First-principles data

PBE run on B2Fe3Nb in P6/mmm finished: ΔEf = -0.36 eV per atom
r2SCAN run on Lu2O5Tc in C2/m finished: ΔEf = -3.08 eV per atom
r2SCAN run on Bi5Na14 in C2/m finished: ΔEf = -0.48 eV per atom
PBE run on SrS2O7 (strontium disulfate) in C2/c finished: ΔEf = -1.77 eV per atom